DFT results

| Crystal | Symmetry | System | Functional | Result |
|---|---|---|---|---|
| As2 In1 Ni7 | I4/mmm | (103)-oriented surface, spin-unpolarized | r2SCAN+rVV10 | electron work function 4.48 eV |
| La4 P3 Se1 | Cmmm | - | DFT (r2SCAN) | B_0 76 GPa |
| zinc-blende GeSi | - | - | r2SCAN, quasi-harmonic to first order | average linear CTE at 300 K (r2SCAN) 4.55 10⁻⁶/K; average linear thermal expansion coefficient from 300 to 1000 K calculated with r2SCAN 5.4 10⁻⁶/K; average Grüneisen parameter at 300 K (r2SCAN) 0.68; α_V B_T (300 K, r²SCAN) 1.13 MPa/K |
| Hg1 Se3 Zn2 | Cc | - | a fit to the RPA's screening (on r2SCAN's bands) | inverse screening length 1.20 Å⁻¹ |
| A15 Mo₃Ge | Pm-3n | - | r2SCAN, intrinsic part, bands filled at 300 K | r²SCAN intrinsic SHC for a spin current polarized along its flow direction 0 ħ/e S/cm; spin Hall conductivity (r2SCAN) -255 ħ/e S/cm |
| ZrOSe | P213 | temperature: 300 | hybrid DFT (HSE06) | largest eigenvalue of the κ_l tensor at 300 K (HSE06 + BTE) 8.42 W/m-K; Tr(κ_L)/3 of the isotope-pure crystal at 300 K from the phonon Boltzmann equation with HSE06 8.72 W/m-K; HSE06-BTE ratio of four-phonon to total scattering for heat-conducting modes at T = 300 K 2.0 %; κ-weighted median phonon MFP (HSE06, BTE, 300 K) 55.2 nm; κ_lat (a axis, 300 K, HSE06 BTE) 8.42 W/m-K; lattice thermal conductivity along the b axis at 300 K from the Boltzmann transport equation with HSE06 8.42 W/m-K |
| H1 I2 Tb1 | R3m | - | DFT (r2SCAN) | volume per atom 28.0 Å3/atom |
| 1T-niobium ditelluride | P-3m1 | - | DFT (r2SCAN) | v_F (rms) 4.76 10⁵ m/s; plasma frequency along the a axis 4.32 eV; plasma frequency ω_p along b 4.32 eV; ħω_p,c 2.84 eV |
| BaLu2O4 | Cmcm | - | PBE0, of the electrons alone, at long wavelengths | Δn 0.063; RI 1.959 |
| S1 Sb2 Se2 | R-3m | carriers: electrons | hybrid DFT (HSE06) | HSE06 electron effective mass along the lightest direction 0.13 mₑ; HSE06 electron effective mass along the heaviest direction 0.39 mₑ; conduction-band DOS effective mass from HSE06 0.17 mₑ; assured electron density-of-states effective mass (HSE06) 0.17 mₑ; N_v*K* (electrons, HSE06) 1; assured electron complexity factor (HSE06) 1 |
| ZnSnN2 | P3m1 | (10-12) surface | DFT (r2SCAN) | surface energy per unit area 1.46 J/m^2 |
| Cu7 Ga3 Li2 | I4/mmm | - | phonons alone in r2SCAN, at 300 K | mean free path of conduction electrons at 300 K with the r2SCAN meta-GGA 12.4 nm |